Simulation summary

electron-attachment-induced cleavage of vapor-phase CH₂ClBr into neutral CH₂Br and the atomic chlorine anion by ωB97M-V//ωB97X-D3(BJ) (remark: not checked against measurements) -> reaction threshold energy from thermochemistry at 0 K -0.19 eV
gas-phase dissociative ionization e⁻ + MoCpH(CO)3 → MoCpH(CO)2⁺ + CO + 2 e⁻ by B2GP-PLYP-D3(BJ)//ωB97X-D3(BJ) (remark: not checked against measurements) -> reaction threshold energy from thermochemistry at 0 K 9.62 eV
gas-phase ion-pair formation e⁻ + SnHEt2 → SnHEt⁻ + C2H5⁺ + e⁻ by r²SCAN-D4//ωB97X-D3(BJ) (remark: not checked against measurements) -> reaction threshold energy from thermochemistry at 0 K 8.62 eV
gas-phase dissociative ionization e⁻ + MoCl4(OEt) → MoCl4 + OEt⁺ (rearranged) + 2 e⁻ by r²SCAN-D4//ωB97X-D3(BJ) (remark: not checked against measurements) -> reaction threshold energy from thermochemistry at 0 K 8.76 eV
H⁻ + GeBr⁺ ion-pair channel of gas-phase GeHBr under electron impact by r²SCAN-D4//ωB97X-D3(BJ) (remark: not checked against measurements) -> reaction threshold energy from thermochemistry at 0 K 9.41 eV
Br⁻ + NH⁺ ion-pair channel of gas-phase NHBr under electron impact by CCSD(T)//ωB97X-D3(BJ) (remark: not checked against measurements; a ground state's spin is unsure; spin-contaminated) -> reaction threshold energy from thermochemistry at 0 K 12.32 eV
reaction P(SH)(g) + e⁻ → P(g) + SH⁺(g) + 2e⁻ by ωB97M-V//ωB97X-D3(BJ) (remark: not checked against measurements; a ground state's spin is unsure) -> reaction threshold energy from thermochemistry at 0 K 13.18 eV
reaction TaHCl₂(g) + e⁻ → TaHCl⁻(g) + Cl(g) by PBE0-D3(BJ)//ωB97X-D3(BJ) (remark: not checked against measurements; a ground state's spin is unsure) -> reaction threshold energy from thermochemistry at 0 K 4.06 eV
gas-phase dissociative electron attachment e⁻ + SnEtCl3 → SnEtCl2⁻ + Cl by B2GP-PLYP-D3(BJ)//ωB97X-D3(BJ) (remark: not checked against measurements) -> reaction threshold energy from thermochemistry at 0 K 0.62 eV
gas-phase dissociative electron attachment e⁻ + GaBr3(SMe2) → GaBr3⁻ + Me2S by ωB97M-V//ωB97X-D3(BJ) (remark: not checked against measurements) -> reaction threshold energy from thermochemistry at 0 K -0.94 eV
the gas-phase dissociative electron attachment e⁻ + BiCl2 → BiCl + Cl⁻ by ωB97M-V//ωB97X-D3(BJ) (remark: not checked against measurements) -> reaction threshold energy from thermochemistry at 0 K -0.83 eV
the gas-phase ion-pair formation e⁻ + CH3C≡CH → CH3CC⁺ (rearranged) + H⁻ + e⁻, parent molecule: propyne by B2GP-PLYP-D3(BJ)//ωB97X-D3(BJ) (remark: not checked against measurements) -> reaction threshold energy from thermochemistry at 0 K 13.84 eV
the gas-phase dissociative ionization e⁻ + WOCl4(C2H4) → WOCl4⁺ + C2H4 + 2 e⁻ by r²SCAN-D4//ωB97X-D3(BJ) (remark: not checked against measurements) -> reaction threshold energy from thermochemistry at 0 K 10.44 eV
electron-attachment-induced cleavage of vapor-phase MoF₅ into neutral MoF₄ and the atomic fluorine anion by PBE0-D3(BJ)//ωB97X-D3(BJ) (remark: not checked against measurements) -> reaction threshold energy from thermochemistry at 0 K 0.70 eV
gas-phase dissociative ionization e⁻ + SbH2Ph → SbHPh + H⁺ + 2 e⁻ by r²SCAN-D4//ωB97X-D3(BJ) (remark: not checked against measurements) -> reaction threshold energy from thermochemistry at 0 K 16.22 eV
gas-phase dissociative ionization e⁻ + Si(OH)3(OEt) → Si(OH)2(OEt)⁺ + OH + 2 e⁻ by CCSD(T)//ωB97X-D3(BJ) (remark: not checked against measurements) -> reaction threshold energy from thermochemistry at 0 K 12.28 eV
gas-phase electron-impact dissociative ionization ZnHCl + e⁻ → H⁺ + ZnCl + 2e⁻ by CCSD(T)//ωB97X-D3(BJ) (remark: not checked against measurements) -> reaction threshold energy from thermochemistry at 0 K 17.04 eV
gas-phase dissociative electron attachment e⁻ + AlMe2(OSiMe3) → AlMe(OSiMe3) + CH3⁻ by PBE0-D3(BJ)//ωB97X-D3(BJ) (remark: not checked against measurements) -> reaction threshold energy from thermochemistry at 0 K 3.46 eV
gas-phase dissociative electron attachment e⁻ + HfI(NMe2)2 → Hf(NMe2)2 + I⁻ by ωB97M-V//ωB97X-D3(BJ) (remark: not checked against measurements) -> reaction threshold energy from thermochemistry at 0 K 0.66 eV
the gas-phase ion-pair formation e⁻ + Ti(NEtMe)2 → Ti(NEtMe)⁻ + NEtMe⁺ (rearranged) + e⁻ by r²SCAN-D4//ωB97X-D3(BJ) (remark: not checked against measurements) -> reaction threshold energy from thermochemistry at 0 K 8.40 eV
gas-phase electron-impact dissociative ionization InF₂I + e⁻ → I⁺ + InF₂ + 2e⁻ by CCSD(T)//ωB97X-D3(BJ) (remark: not checked against measurements) -> reaction threshold energy from thermochemistry at 0 K 12.85 eV
ion-pair production in the gas phase (e + Pd(CO)₂ → CO⁺ + Pd(CO)⁻ + e) by PBE0-D3(BJ)//ωB97X-D3(BJ) (remark: not checked against measurements) -> reaction threshold energy from thermochemistry at 0 K 14.95 eV
gas-phase electron-impact dissociative ionization WHF + e⁻ → F⁺ + WH + 2e⁻ by B2GP-PLYP-D3(BJ)//ωB97X-D3(BJ) (remark: not checked against measurements) -> reaction threshold energy from thermochemistry at 0 K 23.06 eV
reaction InHBr₂(g) + e⁻ → InBr₂⁻(g) + H(g) by B2GP-PLYP-D3(BJ)//ωB97X-D3(BJ) (remark: not checked against measurements) -> reaction threshold energy from thermochemistry at 0 K -0.68 eV
the gas-phase dissociative electron attachment e⁻ + BF3(NCMe) → BF2(NCMe) + F⁻, NCMe: acetonitrile by PBE0-D3(BJ)//ωB97X-D3(BJ) (remark: not checked against measurements) -> reaction threshold energy from thermochemistry at 0 K 2.36 eV
reaction CFClBrI(g) + e⁻ → CFClBr⁻(g) + I(g) by PBE0-D3(BJ)//ωB97X-D3(BJ) (remark: not checked against measurements) -> reaction threshold energy from thermochemistry at 0 K -0.24 eV
gas-phase dissociative electron attachment e⁻ + SnH3(OiPr) → SnH3 + OiPr⁻ by B2GP-PLYP-D3(BJ)//ωB97X-D3(BJ) (remark: not checked against measurements) -> reaction threshold energy from thermochemistry at 0 K 1.62 eV
reaction LuCl₂(g) + e⁻ → LuCl⁻(g) + Cl(g) by r²SCAN-D4//ωB97X-D3(BJ) (remark: not checked against measurements) -> reaction threshold energy from thermochemistry at 0 K 4.30 eV
gas-phase dissociative ionization e⁻ + ZrEtCl2 → ZrEtCl + Cl⁺ + 2 e⁻ by PBE0-D3(BJ)//ωB97X-D3(BJ) (remark: not checked against measurements; a ground state's spin is unsure) -> reaction threshold energy from thermochemistry at 0 K 18.28 eV
e + TaHCl₃ → H + TaCl₃+ + 2e (dissociative ionization, gas phase) by ωB97M-V//ωB97X-D3(BJ) (remark: not checked against measurements) -> reaction threshold energy from thermochemistry at 0 K 10.48 eV
gas-phase dissociative ionization e⁻ + MoCp(allyl)(CO)2 → Mo(allyl)(CO)2 + Cp⁺ + 2 e⁻ by B2GP-PLYP-D3(BJ)//ωB97X-D3(BJ) (remark: not checked against measurements; a ground state's spin is unsure) -> reaction threshold energy from thermochemistry at 0 K 13.37 eV
gas-phase dissociative electron attachment e⁻ + Hf(NEtMe)3 → Hf(NEtMe)2⁻ + NEtMe by ωB97M-V//ωB97X-D3(BJ) (remark: not checked against measurements) -> reaction threshold energy from thermochemistry at 0 K 3.76 eV